Q: What does PBEsol on HSE06 geometries give for the Pt-Sb pair (Pt_Si–Sb_Si) in diamond cubic silicon in Fd-3m, #227 (charge 0, spin 1/2, about Cs symmetry, nucleus: Si with 4 Si at 2.35 to 2.37 Å, 3.85 Å from the atom with the most spin, mean of 2 alike) (remark: the isotropic part lacks core polarization)?
A: The A_iso(²⁹Si) is -28.8 MHz and the ²⁹Si anisotropic HFCC A_aniso (A∥ = A_iso + 2A_aniso) is -3.76 MHz.

Q: What does DD-PBE0 on HSE06 geometries give for the As-Sc pair (As_Si–Sc_Si) in 4H-silicon carbide (4H polytype, charge +1, spin 1/2, on the hexagonal site of Si and the quasi-cubic site of Si, about Cs symmetry, nucleus: Si with 4 C at 1.86 to 1.90 Å, 1.88 Å from the atom with the most spin) (remark: the isotropic part lacks core polarization)?
A: The A_iso(²⁹Si) is 24.7 MHz and the ²⁹Si anisotropic HFCC A_aniso (A∥ = A_iso + 2A_aniso) is 0.39 MHz.

Q: What does DD-PBE0 on HSE06 geometries give for the Al-S pair (Al_Si–S_O) in alpha-quartz silica (charge +2, spin 1/2, about C1 symmetry, nucleus: Si with 3 O at 1.58 to 1.59 Å and 1 S at 2.35 Å, 2.35 Å from the atom with the most spin) (remark: the isotropic part lacks core polarization)?
A: The A_iso(²⁹Si) is 20.5 MHz and the ²⁹Si anisotropic HFCC A_aniso (A∥ = A_iso + 2A_aniso) is 0.84 MHz.